{"compound": "PdAl", "space_group": "P213", "system": "randomly placed Pd atoms on Al sites, 6.2 per 100 lattice sites, or 12% of the Al sites", "method": "DFT (PBEsol)", "smallest nearest-neighbour separation between aluminum atoms [Å]": 2.85, "shortest Al–Pd distance [Å]": 2.45, "smallest nearest-neighbour separation between palladium atoms [Å]": 2.62}
{"compound": "rutile TiO2 with 1 Ca for Ti and 2 Ta for Ti in 8 formula units", "system": "lowest arrangement found, stress-free, space group Cm, the ideal rutile cell's axes a ≤ b", "method": "r2SCAN+rVV10", "remark": "not checked against measurements", "length of lattice vector a [Å]": 4.700, "b lattice parameter [Å]": 4.700, "unit-cell dimension c [Å]": 3.053, "cell volume per formula unit [Å3]": 33.70, "maximum deviation of the cell angles from 90° [°]": 1.5}
{"compound": "H⁺ release from aqueous [Rh(OH)₂(H₂O)₄]⁺ to form dissolved [Rh(OH)₃(H₂O)₃]", "method": "ωB97M-V/C-PCM//B3LYP-D4 with no outer waters and a literature proton hydration energy", "remark": "the same calculation in ωB97M-V/SMD missed its lab check", "pKa (25 °C)": 4.0}
{"compound": "polar orthorhombic (Pca21) HfO2 with Y on 6.25% of the cation sites and compensating vacancies on 1.56% of the O sites, with the dopants filling adjacent cation planes in turn, normal to the polar phase's b axis", "system": "stress-free, Hf30Y2O63 cell, uniform polarization reversal with the polar and spacer layers swapping roles", "method": "DFT-LDA", "remark": "the same calculation in r2SCAN+rVV10 missed its lab check; another path to the same state is lower; real films switch at far lower fields", "homogeneous-switching coercive field from the path's steepest slope, forward [MV/cm]": 22.6, "ideal coercive field from the steepest point of the switching energy profile, backward [MV/cm]": 20.5}